First-principles data

1. Ge in P6_3/mmc, substitutional Al on the Ge site at the I3 (T2) (0001) stacking fault, q = -1: HSE06 on r²SCAN geometries (VASP) (remark: not checked against measurements) E_seg at the site nearest the fault plane, negative for binding 0.006 eV, segregation energy at the lowest-energy site near the fault (negative = bound) 0.002 eV
2. HfO2, polar orthorhombic phase (Pca21), -2% biaxially strained (001) film, homogeneous polarization reversal, O ions traversing the metal planes, Pbcm path: r²SCAN+rVV10 average anion displacement during polarization switching, measured against the cations 0.676 Å, path-averaged dynamical charge of the anion -1.98 e
3. [ReO3(OH)(H2O)] (solvent: water), distorted trigonal bipyramidal, singlet: B3LYP-D4/C-PCM with no outer waters oxygen–hydrogen bond length for the most positive hydrogen 0.975 Å, ZPVE 125.7 kJ mol⁻¹, coordination number of the Re center 5
4. Cr single atom + V_Se(top) in free-standing 1T-HfSe2 monolayer, adsorbed from above: r²SCAN+rVV10 Bader effective charge of Cr, positive for electron loss 0.18 e, Hirshfeld moment on Cr 4.46 μ_B, net spin magnetization 4 μ_B, distance of closest approach between Cr and Hf atoms 2.92 Å
5. V_O–N complex near the a-Al2O3/bixbyite In2O3(001) interface, 7.3 Å deep in bixbyite-phase In2O3, relative to interface 1: TASK (remark: one site in one model; a metastable level in HSE06; the same calculation in HSE06 missed its lab check) E_V-referenced ε(+2/+1) of bixbyite In2O3 0.89 eV, E_V-referenced ε(+1/0) of bixbyite In2O3 0.48 eV
6. gaseous TaCl3(NEtMe), name: trichloro(ethylmethylamido)tantalum: ωB97X-D3(BJ) widest angle at tantalum between Ta–Cl and Ta–N bonds 123 degrees
7. amorphous InGaZnO_x (In/Ga/Zn molar ratio 1/1/2), O atom (bonded to 1 Ga and 2 Zn; 2.60 Å from the defect) at an O vacancy holding two H (charge 0; as two H on metals; the missing O was bonded to 2 In and 2 Zn; nearest metals Zn at 1.8 Å, In at 2.2 Å, In at 2.4 Å, Zn at 3.0 Å and Ga at 3.4 Å): r²SCAN (remark: such values missed their lab check; a learned potential made the glass; the sign means little, as η is near 1) ¹⁷O quadrupole coupling constant (C_Q) 3.51 MHz, asymmetry parameter η of the electric field gradient tensor 0.93
8. single Mo adatom on free-standing graphene with a divacancy whose reconstruction gives three five-membered and three seven-membered rings: rev-vdW-DF2 on r²SCAN+rVV10 geometries (remark: the same calculation in r2SCAN+rVV10 missed its lab check; the saddle is unconfirmed) transition-state energy for penetration relative to the free atom 0.70 eV, energy difference between the penetration transition state and an adatom on the pristine sheet, positive if the transition state is higher 1.05 eV
9. Si2N2O in Cmc2_1, point defect Va_N, charge -2, spin 1/2, about C1 symmetry, nucleus: Si with 1 O at 1.63 Å and 3 N at 1.72 to 1.74 Å, 5.13 Å from the atom with the most spin: PBEsol on HSE06 geometries (remark: the isotropic part lacks core polarization) ²⁹Si isotropic hyperfine coupling constant -49.3 MHz, anisotropic HF interaction constant b for ²⁹Si (defined by A∥ = a + 2b) -1.72 MHz
10. first intermediate in the aqueous cleavage of the Ge-Si bond of Ge(OSiH3)3-SiH3 (a cluster model of SiGe under its native oxide) by OH⁻, 3 further explicit waters, etchant at 1 mol/L, associative path; at this point: adduct: ωB97M-V/SMD//B3LYP-D4 Ge-Si WBO (bond to leaving group) 0.90, intrinsic atomic orbital partial charge on the central germanium atom 1.29 e, q_IAO(leaving Si) 0.39 e
11. the gas-phase dissociative ionization e⁻ + IF6 → IF5 + F⁺ + 2 e⁻: r²SCAN-D4//ωB97X-D3(BJ) (remark: not checked against measurements) thermochemical threshold at 0 K 18.96 eV
12. Si(100)-(2×1), with one H on each dimer atom, band of the antisymmetric deformation of CH3 bonded to Si (6 modes per cell) at the reacting site after the step Si-H* + SiMe3(NMe2) → Si-SiMe3* + HNMe2, 1.2 nm² cell: r²SCAN+rVV10 (remark: not checked against measurements; this method's intensities are noisy on Si and Ge, and weak ones by twofold or more; the product may have lower forms) integrated IR absorption intensity per cell, polarised along the surface normal 7.0 km/mol